DFT results

According to DFT (r2SCAN), Sn replacing B (Sn_B) in boron nitride (F-43m, cubic) (in the q = +1 charge state) has an off-centre shift of tin relative to the lattice site of 0.00 angstrom. At the DFT (r2SCAN) level, Sn replacing P (Sn_P) in gallium monophosphide (in the q = -1 charge state) shows an off-centre shift of tin relative to the lattice site of 0.00 angstrom. At the DFT (r2SCAN) level, Sn replacing Si (Sn_Si) in zinc-blende Ge0.5Si0.5 (ordered host, defect in charge state 0) shows an off-centre shift of tin relative to the lattice site of 0.00 angstrom.